First-principles data

tetragonal SrGeN₂ (#122) was studied in an optimally tuned hybrid (PBE-based), where its short-range HFX fraction αSR (tuned) equals 19.6 % and its spread Ω of the Wannier function used in the optimal tuning equals 1.83 Å². Within an optimally tuned hybrid (PBE-based), trigonal BaSr₂BiI₃ (#152) is found to have a short-range HFX fraction αSR (tuned) of 36.8 % and a spread Ω of the Wannier function used in the optimal tuning of 5.00 Å². Mg2GeO4 (Fd-3m) was studied in an optimally tuned hybrid (PBE-based), where its short-range HFX fraction αSR (tuned) equals 31.8 % and its spread Ω of the Wannier function used in the optimal tuning equals 0.86 Å². ferroelectric LiTaO₃ (#161) was studied in an optimally tuned hybrid (PBE-based), where its short-range HFX fraction αSR (tuned) equals 25.7 % and its spread Ω of the Wannier function used in the optimal tuning equals 1.07 Å². Within an optimally tuned hybrid (PBE-based), tetragonal LiMg₂AlTe₄ (#121) is found to have a short-range HFX fraction αSR (tuned) of 42.4 % and a spread Ω of the Wannier function used in the optimal tuning of 3.06 Å². Within an optimally tuned hybrid (PBE-based), rhombohedral Zn₉Ge₈Ta₂O₃₀ (#146) is found to have a short-range HFX fraction αSR (tuned) of 25.3 % and a spread Ω of the Wannier function used in the optimal tuning of 1.08 Å². monoclinic LiCuAl₂S₄ (#7) was studied in an optimally tuned hybrid (PBE-based), where its short-range HFX fraction αSR (tuned) equals 26.9 % and its spread Ω of the Wannier function used in the optimal tuning equals 4.31 Å². hexagonal BaThAs₂ (#194) was studied in an optimally tuned hybrid (PBE-based), where its short-range HFX fraction αSR (tuned) equals 24.8 % and its spread Ω of the Wannier function used in the optimal tuning equals 4.35 Å². Within an optimally tuned hybrid (PBE-based), monoclinic Mg₄W₃TeO₁₆ (#3) is found to have a short-range HFX fraction αSR (tuned) of 29.5 % and a spread Ω of the Wannier function used in the optimal tuning of 0.86 Å². tetragonal Ta₃NbO₄(AsO₄)₄ (#75) was studied in an optimally tuned hybrid (PBE-based), where its short-range HFX fraction αSR (tuned) equals 24.6 % and its spread Ω of the Wannier function used in the optimal tuning equals 1.12 Å². Within an optimally tuned hybrid (PBE-based), monoclinic BaH₂S₄ (#4) is found to have a short-range HFX fraction αSR (tuned) of 29.8 % and a spread Ω of the Wannier function used in the optimal tuning of 4.63 Å². As4S5 (P21/m) was studied in an optimally tuned hybrid (PBE-based), where its short-range HFX fraction αSR (tuned) equals 24.9 % and its spread Ω of the Wannier function used in the optimal tuning equals 2.10 Å². tetragonal RbCdAs (#129) was studied in an optimally tuned hybrid (PBE-based), where its short-range HFX fraction αSR (tuned) equals 23.8 % and its spread Ω of the Wannier function used in the optimal tuning equals 3.98 Å². Within an optimally tuned hybrid (PBE-based), monoclinic C₃AsN₃F₈ (#15) is found to have a short-range HFX fraction αSR (tuned) of 42.6 % and a spread Ω of the Wannier function used in the optimal tuning of 3.42 Å². Within an optimally tuned hybrid (PBE-based), LiCuTe (F-43m) is found to have a short-range HFX fraction αSR (tuned) of 26.2 % and a spread Ω of the Wannier function used in the optimal tuning of 3.28 Å². cubic ZnSc₂Se₄ (#227) was studied in an optimally tuned hybrid (PBE-based), where its short-range HFX fraction αSR (tuned) equals 34.7 % and its spread Ω of the Wannier function used in the optimal tuning equals 2.49 Å². rhombohedral TlRhGeSeS₃ (#148) was studied in an optimally tuned hybrid (PBE-based), where its short-range HFX fraction αSR (tuned) equals 30.5 % and its spread Ω of the Wannier function used in the optimal tuning equals 2.91 Å². orthorhombic Li₄Cu₂AsP (#31) was studied in an optimally tuned hybrid (PBE-based), where its short-range HFX fraction αSR (tuned) equals 29.9 % and its spread Ω of the Wannier function used in the optimal tuning equals 3.21 Å². tetragonal B₄AsP₃ (#121) was studied in an optimally tuned hybrid (PBE-based), where its short-range HFX fraction αSR (tuned) equals 22.3 % and its spread Ω of the Wannier function used in the optimal tuning equals 2.73 Å². Within an optimally tuned hybrid (PBE-based), Cs4Rb2MgV2PoO8 (P-3m1) is found to have a short-range HFX fraction αSR (tuned) of 46.4 % and a spread Ω of the Wannier function used in the optimal tuning of 4.26 Å². Within an optimally tuned hybrid (PBE-based), monoclinic Mg₁₂TeS₁₁ (#11) is found to have a short-range HFX fraction αSR (tuned) of 38.5 % and a spread Ω of the Wannier function used in the optimal tuning of 2.72 Å². Within an optimally tuned hybrid (PBE-based), Mg8Be8PbSn15P32 (I-4) is found to have a short-range HFX fraction αSR (tuned) of 24.0 % and a spread Ω of the Wannier function used in the optimal tuning of 3.39 Å². Bi2Pt2O7 (Fd-3m) was studied in an optimally tuned hybrid (PBE-based), where its short-range HFX fraction αSR (tuned) equals 16.5 % and its spread Ω of the Wannier function used in the optimal tuning equals 1.60 Å². tetragonal Cs₃KAu₂Br₂ (#123) was studied in an optimally tuned hybrid (PBE-based), where its short-range HFX fraction αSR (tuned) equals 39.2 % and its spread Ω of the Wannier function used in the optimal tuning equals 4.30 Å².